{"compound": "Bi2Pd9Fe", "space_group": "No. 123", "method": "r²SCAN", "shortest Fe–Pd distance [Å]": 2.71, "shortest Pd–Pd bond length [Å]": 2.71, "shortest Pd–Bi distance [Å]": 2.85}